Calculated properties

Compound, System, Functional, Remark, (+1/0) charge transition level above the VBM of Si0.75Ge0.25 [eV]
H interstitial near the interface of SiO2 and Si0.75Ge0.25(110) strained to Si, "0.6 Å into the Si0.75Ge0.25 from interface 2, bonded to 1 O at charge +1, bonded to 1 Si at charge -1", r²SCAN, one site in one model; a metastable level in HSE06; its depth differs with its charge; the same calculation in HSE06 missed its lab check, 0.47